BaYZn₂Ge₂ (P3̄m1) by r2SCAN => ħω_p 3.14 eV, root-mean-square Fermi velocity 3.78 ×10⁵ m/s, product of resistivity and mean free path 20.7 ×10⁻¹⁶ Ω m², min. plasma freq. 1.78 eV, largest principal value of ωp 3.63 eV, ρλ product along the best axis 16.2 ×10⁻¹⁶ Ω m²
Sc₂Ir₂GaAl₃ (Cm) by r2SCAN => ħω_p 4.26 eV, root-mean-square Fermi velocity 4.61 ×10⁵ m/s, product of resistivity and mean free path 13.3 ×10⁻¹⁶ Ω m², min. plasma freq. 3.90 eV, largest principal value of ωp 4.73 eV, ρλ product along the best axis 11.3 ×10⁻¹⁶ Ω m²
Cu₄Au₃Zn₂ (P1̄) by r2SCAN => ħω_p 8.02 eV, root-mean-square Fermi velocity 11.3 ×10⁵ m/s, product of resistivity and mean free path 8.88 ×10⁻¹⁶ Ω m², min. plasma freq. 7.47 eV, largest principal value of ωp 8.46 eV, ρλ product along the best axis 8.07 ×10⁻¹⁶ Ω m²
YRhIrGe2 (P4/nmm) by r2SCAN => ħω_p 4.18 eV, root-mean-square Fermi velocity 4.83 ×10⁵ m/s, product of resistivity and mean free path 14.5 ×10⁻¹⁶ Ω m², min. plasma freq. 2.87 eV, largest principal value of ωp 4.70 eV, ρλ product along the best axis 12.0 ×10⁻¹⁶ Ω m²
SrPd₅Si₃ (Cmcm) by r2SCAN => ħω_p 3.45 eV, root-mean-square Fermi velocity 4.76 ×10⁵ m/s, product of resistivity and mean free path 20.7 ×10⁻¹⁶ Ω m², min. plasma freq. 3.03 eV, largest principal value of ωp 3.99 eV, ρλ product along the best axis 16.3 ×10⁻¹⁶ Ω m²
Th₂MgRuTl (P2₁/m) by r2SCAN => ħω_p 2.74 eV, root-mean-square Fermi velocity 3.60 ×10⁵ m/s, product of resistivity and mean free path 25.7 ×10⁻¹⁶ Ω m², min. plasma freq. 1.86 eV, largest principal value of ωp 3.60 eV, ρλ product along the best axis 16.1 ×10⁻¹⁶ Ω m²
YPtCuSi₂ (I4̄m2) by r2SCAN => ħω_p 5.29 eV, root-mean-square Fermi velocity 7.45 ×10⁵ m/s, product of resistivity and mean free path 13.4 ×10⁻¹⁶ Ω m², min. plasma freq. 4.81 eV, largest principal value of ωp 6.13 eV, ρλ product along the best axis 10.0 ×10⁻¹⁶ Ω m²
LaYIr₄Si₄ (P4/mmm) by r2SCAN => ħω_p 4.00 eV, root-mean-square Fermi velocity 5.62 ×10⁵ m/s, product of resistivity and mean free path 19.9 ×10⁻¹⁶ Ω m², min. plasma freq. 3.51 eV, largest principal value of ωp 4.82 eV, ρλ product along the best axis 15.7 ×10⁻¹⁶ Ω m²
Sc₃Zn₁₁ (Immm) by r2SCAN => ħω_p 4.08 eV, root-mean-square Fermi velocity 4.68 ×10⁵ m/s, product of resistivity and mean free path 15.3 ×10⁻¹⁶ Ω m², min. plasma freq. 3.46 eV, largest principal value of ωp 4.82 eV, ρλ product along the best axis 12.1 ×10⁻¹⁶ Ω m²
TbPt2In (P63/mmc) by r2SCAN => ħω_p 4.83 eV, root-mean-square Fermi velocity 6.03 ×10⁵ m/s, product of resistivity and mean free path 14.0 ×10⁻¹⁶ Ω m², min. plasma freq. 4.35 eV, largest principal value of ωp 5.05 eV, ρλ product along the best axis 12.9 ×10⁻¹⁶ Ω m²
Ca2PdPt3Zn4 (P-4m2) by r2SCAN => ħω_p 4.24 eV, root-mean-square Fermi velocity 6.29 ×10⁵ m/s, product of resistivity and mean free path 19.1 ×10⁻¹⁶ Ω m², min. plasma freq. 3.75 eV, largest principal value of ωp 4.46 eV, ρλ product along the best axis 17.4 ×10⁻¹⁶ Ω m²
FeIr₅ (Cmmm) by r2SCAN => ħω_p 4.49 eV, root-mean-square Fermi velocity 3.71 ×10⁵ m/s, product of resistivity and mean free path 10.2 ×10⁻¹⁶ Ω m², min. plasma freq. 3.98 eV, largest principal value of ωp 4.94 eV, ρλ product along the best axis 8.17 ×10⁻¹⁶ Ω m²
Sr₂ZnPtO₆ (C2/m) by r2SCAN => ħω_p 1.50 eV, root-mean-square Fermi velocity 1.76 ×10⁵ m/s, product of resistivity and mean free path 42.7 ×10⁻¹⁶ Ω m², min. plasma freq. 1.32 eV, largest principal value of ωp 1.70 eV, ρλ product along the best axis 35.1 ×10⁻¹⁶ Ω m²
MgNbZn₆ (P4/mmm) by r2SCAN => ħω_p 4.18 eV, root-mean-square Fermi velocity 4.67 ×10⁵ m/s, product of resistivity and mean free path 15.4 ×10⁻¹⁶ Ω m², min. plasma freq. 3.81 eV, largest principal value of ωp 4.35 eV, ρλ product along the best axis 14.6 ×10⁻¹⁶ Ω m²
FePt₅Cu₄ (P4/mmm) by r2SCAN => ħω_p 5.84 eV, root-mean-square Fermi velocity 5.62 ×10⁵ m/s, product of resistivity and mean free path 8.84 ×10⁻¹⁶ Ω m², min. plasma freq. 2.38 eV, largest principal value of ωp 6.95 eV, ρλ product along the best axis 6.20 ×10⁻¹⁶ Ω m²
EuScGe (I4/mmm) by r2SCAN => ħω_p 0.36 eV, root-mean-square Fermi velocity 0.85 ×10⁵ m/s, product of resistivity and mean free path 394 ×10⁻¹⁶ Ω m², min. plasma freq. 0.15 eV, largest principal value of ωp 0.42 eV, ρλ product along the best axis 284 ×10⁻¹⁶ Ω m²
NiCu₅Al₂ (P4/mmm) by r2SCAN => ħω_p 7.06 eV, root-mean-square Fermi velocity 7.81 ×10⁵ m/s, product of resistivity and mean free path 8.16 ×10⁻¹⁶ Ω m², min. plasma freq. 6.60 eV, largest principal value of ωp 7.28 eV, ρλ product along the best axis 7.79 ×10⁻¹⁶ Ω m²
Sc₂ZnS (Cmcm) by r2SCAN => ħω_p 3.39 eV, root-mean-square Fermi velocity 3.72 ×10⁵ m/s, product of resistivity and mean free path 17.4 ×10⁻¹⁶ Ω m², min. plasma freq. 2.71 eV, largest principal value of ωp 3.77 eV, ρλ product along the best axis 14.4 ×10⁻¹⁶ Ω m²
Sc₂Zn₆Ge₃ (P6̄2m) by r2SCAN => ħω_p 2.21 eV, root-mean-square Fermi velocity 4.15 ×10⁵ m/s, product of resistivity and mean free path 43.6 ×10⁻¹⁶ Ω m², min. plasma freq. 2.04 eV, largest principal value of ωp 2.50 eV, ρλ product along the best axis 34.4 ×10⁻¹⁶ Ω m²
Sr₂ZnIn (P4/mmm) by r2SCAN => ħω_p 4.74 eV, root-mean-square Fermi velocity 6.40 ×10⁵ m/s, product of resistivity and mean free path 15.7 ×10⁻¹⁶ Ω m², min. plasma freq. 3.80 eV, largest principal value of ωp 5.14 eV, ρλ product along the best axis 14.1 ×10⁻¹⁶ Ω m²
Ag₂Au₆Sb (C2/m) by r2SCAN => ħω_p 5.76 eV, root-mean-square Fermi velocity 8.54 ×10⁵ m/s, product of resistivity and mean free path 13.5 ×10⁻¹⁶ Ω m², min. plasma freq. 5.73 eV, largest principal value of ωp 5.83 eV, ρλ product along the best axis 13.1 ×10⁻¹⁶ Ω m²
Pd₈CuZn₂ (C2/m) by r2SCAN => ħω_p 3.90 eV, root-mean-square Fermi velocity 3.40 ×10⁵ m/s, product of resistivity and mean free path 14.1 ×10⁻¹⁶ Ω m², min. plasma freq. 3.51 eV, largest principal value of ωp 4.34 eV, ρλ product along the best axis 13.0 ×10⁻¹⁶ Ω m²
CoPtCuGa (F4̄3m) by r2SCAN => ħω_p 5.47 eV, root-mean-square Fermi velocity 6.88 ×10⁵ m/s, product of resistivity and mean free path 11.7 ×10⁻¹⁶ Ω m²
TiIrPdAl (F4̄3m) by r2SCAN => ħω_p 4.37 eV, root-mean-square Fermi velocity 4.27 ×10⁵ m/s, product of resistivity and mean free path 11.0 ×10⁻¹⁶ Ω m²